{"compound": "monoclinic HfO2", "system": "Mo interstitial, spin-polarized, total moment 1 μB at charge state +1 and 0 μB at charge state 0", "method": "HISS", "remark": "the spin is unsure; such values missed their lab check", "Franck–Condon relaxation energy in charge state +1 after a vertical transition from charge state 0 [eV]": 0.88, "HR factor, q = +1, starting at the q = 0 geometry": 24, "effective phonon frequency ħΩ for charge state +1 in the +1/0 configuration coordinate diagram [meV]": 28, "Franck–Condon relaxation energy in charge state 0 after a vertical transition from charge state +1 [eV]": 0.83, "HR factor, q = 0, starting at the q = +1 geometry": 23, "effective phonon frequency ħΩ for charge state 0 in the +1/0 configuration coordinate diagram [meV]": 28}
{"compound": "4H-CSi", "system": "B interstitial, spin magnetic moments of 0 and 1 μB in charge states +3 and +2, respectively, metastable in charge state +2", "method": "DD-r²SCAN", "remark": "from an extrapolated curve; such values missed their lab check", "Franck–Condon relaxation energy in charge state +2 after a vertical transition from charge state +3 [eV]": 1.56}
{"compound": "alpha-quartz O2Si", "system": "defect pair of Mg substituting for Si and a H interstitial, spin-polarized, total moment 1 μB at charge state 0 and 0 μB at charge state -1", "method": "DD-r²SCAN", "remark": "such values missed their lab check", "Franck–Condon relaxation energy in charge state 0 after a vertical transition from charge state -1 [eV]": 1.66, "HR factor, q = 0, starting at the q = -1 geometry": 44, "effective phonon frequency ħΩ for charge state 0 in the 0/-1 configuration coordinate diagram [meV]": 32, "Franck–Condon relaxation energy in charge state -1 after a vertical transition from charge state 0 [eV]": 1.88, "HR factor, q = -1, starting at the q = 0 geometry": 48, "effective phonon frequency ħΩ for charge state -1 in the 0/-1 configuration coordinate diagram [meV]": 34}
{"compound": "beta-N4Si3", "system": "Au substituting for Si, spin-polarized, total moment 2 μB at charge state +1 and 1 μB at charge state 0", "method": "HISS", "remark": "the spin is unsure; such values missed their lab check", "Franck–Condon relaxation energy in charge state +1 after a vertical transition from charge state 0 [eV]": 0.62, "HR factor, q = +1, starting at the q = 0 geometry": 8.3, "effective phonon frequency ħΩ for charge state +1 in the +1/0 configuration coordinate diagram [meV]": 62, "Franck–Condon relaxation energy in charge state 0 after a vertical transition from charge state +1 [eV]": 0.71, "HR factor, q = 0, starting at the q = +1 geometry": 8.7, "effective phonon frequency ħΩ for charge state 0 in the +1/0 configuration coordinate diagram [meV]": 70}
{"compound": "GaN", "system": "Si substituting for N, spin magnetic moments of 1 and 0 μB in charge states +4 and +3, respectively, metastable in charge state +4", "method": "HSE06", "remark": "it has rearranged away from the named sites; one charge is never the lowest (negative U); the same atoms are lower as another defect; an unsure charge correction; such values missed their lab check", "Franck–Condon relaxation energy in charge state +4 after a vertical transition from charge state +3 [eV]": 0.64, "HR factor, q = +4, starting at the q = +3 geometry": 22, "effective phonon frequency ħΩ for charge state +4 in the +4/+3 configuration coordinate diagram [meV]": 25, "Franck–Condon relaxation energy in charge state +3 after a vertical transition from charge state +4 [eV]": 0.67, "HR factor, q = +3, starting at the q = +4 geometry": 22, "effective phonon frequency ħΩ for charge state +3 in the +4/+3 configuration coordinate diagram [meV]": 26}
{"compound": "Si", "system": "H interstitial, spin magnetic moments of 1 and 0 μB in charge states 0 and -1, respectively, metastable in charge state 0", "method": "r2SCAN", "remark": "one charge is never the lowest (negative U); such values missed their lab check", "Franck–Condon relaxation energy in charge state 0 after a vertical transition from charge state -1 [eV]": 0.12, "HR factor, q = 0, starting at the q = -1 geometry": 4.6, "effective phonon frequency ħΩ for charge state 0 in the 0/-1 configuration coordinate diagram [meV]": 26, "Franck–Condon relaxation energy in charge state -1 after a vertical transition from charge state 0 [eV]": 0.13, "HR factor, q = -1, starting at the q = 0 geometry": 5.1, "effective phonon frequency ħΩ for charge state -1 in the 0/-1 configuration coordinate diagram [meV]": 26}